A (100) slab of tetragonal Ag4Zn5 (I4/mmm) (16.5 Å film) was studied in PET-OMat-S (machine-learned potential), where its surface energy σ equals 0.83 J/m2. The (11-20) surface of SrCuBi (P-6m2) (9.1 Å film) was studied in r²SCAN, where its surface energy σ equals 0.74 J/m2. Within r²SCAN, a (11-20) slab of rhombohedral Cd3ZnS4 (R3m) (6.0 Å film) is found to have a surface energy σ of 0.47 J/m2. Within r2SCAN+rVV10, the (10-10) surface of Zr3CoNi2Al3 (P-62m) (5.9 Å film) is found to have a surface energy σ of 2.46 J/m2. The (010) surface of GaAlS2Se (Cm) (7.5 Å film) was studied in r2SCAN+rVV10, where its surface energy σ equals 0.53 J/m2. The (001) surface of LaGa3 (C2/m) (6.9 Å film) was studied in LDA (remark: doubtful: it includes the strain energy of another functional's geometry), where its surface energy σ equals 1.25 J/m2. Within LDA (VWN), a (001) slab of monoclinic Hf2Ta3 (C2/m) (14.5 Å film) (remark: doubtful: it includes the strain energy of another functional's geometry) is found to have a surface energy σ of 2.30 J/m2. A (100) slab of monoclinic FePtNi (C2) (8.5 Å film) was studied in HSE (remark: doubtful: it includes the strain energy of another functional's geometry), where its surface energy σ equals 1.73 J/m2. Within BLYP, a (100) slab of orthorhombic V5Ge (Cmmm) (8.2 Å film) (remark: doubtful: it includes the strain energy of another functional's geometry) is found to have a surface energy σ of 1.83 J/m2. A (100) slab of tetragonal Cu8P (I4/mmm) (3.8 Å film) was studied in r2SCAN+D3(BJ), where its surface energy σ equals 2.20 J/m2. Within MS1, the (10-10) surface of RuAl6Si2 (P-62m) (17.5 Å film) (remark: doubtful: it includes the strain energy of another functional's geometry) is found to have a surface energy σ of 0.84 J/m2. Within r²SCAN, the (10-10) surface of SrMgAu2Ga2 (P-3m1) (7.7 Å film) is found to have a surface energy σ of 0.95 J/m2.